Computed values

We ran transition-state theory on HSE06-D3(BJ)//r2SCAN+rVV10 on the reaction C6H4N3* + H2 → benzotriazole + H* at a full inhibitor layer of benzotriazole (bound by benzotriazole + OH* → C6H4N3* + H2O; 3.6 per nm²) on a-Al2O3 slab with 7.2 surface OH per nm² (1.11 nm² cell, gas at 10 Pa) (remark: r2SCAN+rVV10 missed its lab check on layers' densities and losses; includes a surface proton's move; one patch of a glass that a learned potential made; other bonds change too; the loss may only thin the layer; the slab has a lower form) and found that its log10 of the net rate per site in s⁻¹ at 150 °C, ignoring competing reactions is -15.5, its log10 of the net rate per site in s⁻¹ at 250 °C, ignoring competing reactions is -12.0, its log10 of the net rate per site in s⁻¹ at 350 °C, ignoring competing reactions is -9.7 and its log10 of the net rate per site in s⁻¹ at 450 °C, ignoring competing reactions is -8.0.
We ran transition-state theory on r2SCAN+rVV10 on the reaction [CH3O3S]* + MoO2Cl2 → Cl* + [CH3O3S]MoO2Cl at a full inhibitor layer of methanesulfonic acid (bound by MeSO3H + NH2* → CH3SO3* + NH3; 3.4 per nm²) on a-Si3N4 surface bearing 4.3 NH2 groups and 4.3 NH groups per nm² (1.16 nm² cell, gas at 10 Pa) (remark: not checked against measurements; from a constrained structure, not a true saddle; its edge-sharing tetrahedra may be unusually reactive; one patch of a glass that a learned potential made; the slab has a lower form; with estimated vibrations) and found that its log10 of the net rate per site in s⁻¹ at 250 °C, ignoring competing reactions is -16.6, its log10 of the net rate per site in s⁻¹ at 400 °C, ignoring competing reactions is -13.0 and its log10 of the net rate per site in s⁻¹ at 550 °C, ignoring competing reactions is -10.8.
When the reaction O-[C5H13O2Si]* + Ru(EtCp)2 → O-Ru(EtCp)* + [C5H13O2Si]EtCp (Ru(EtCp)2 = bis(ethylcyclopentadienyl)ruthenium) at a full inhibitor layer of trimethoxy(propyl)silane (bound by Si(nPr)(OMe)3 + H* → SiC5H13O2* + CH4O; 2.8 per nm²), less one molecule per cell, on amorphous SiO2 with 4.1 OH per nm² (1.45 nm² cell, gas at 10 Pa) is calculated with transition-state theory on HSE06-D3(BJ)//r2SCAN+rVV10 (remark: not checked against measurements; from a constrained structure, not a true saddle; one patch of a glass that a learned potential made; the final products' energy is unknown; the slab has a lower form; with estimated vibrations), the log10 of the net rate per site in s⁻¹ at 150 °C, ignoring competing reactions is -59.0, the log10 of the net rate per site in s⁻¹ at 250 °C, ignoring competing reactions is -48.4 and the log10 of the net rate per site in s⁻¹ at 350 °C, ignoring competing reactions is -41.1.
When the reaction [C4H3N]H* + HfCp(NMe2)3 → [C4H3N]Hf(C5H5)(NMe2)2* + HNMe2 (HfCp(NMe2)3 = (cyclopentadienyl)tris(dimethylamido)hafnium) at a full inhibitor layer of pyrrole (bound by pyrrole → C4H4N* + ½ H2; 4.7 per nm²), less one molecule per cell, on clean W(110) surface (1.48 nm² cell, gas at 10 Pa) is calculated with transition-state theory on r2SCAN+rVV10 (remark: not checked against measurements; from a constrained structure, not a true saddle; with estimated vibrations), the log10 of the net rate per site in s⁻¹ at 150 °C, ignoring competing reactions is -1.1, the log10 of the net rate per site in s⁻¹ at 250 °C, ignoring competing reactions is -2.3 and the log10 of the net rate per site in s⁻¹ at 350 °C, ignoring competing reactions is -3.0.